DFT results

- Zn2CuAg (Imma): optB88-vdW (remark: doubtful: it includes the strain energy of another functional's geometry) energy of mixing from ZnAg and ZnCu in the Fd-3m structure 28.17 meV/atom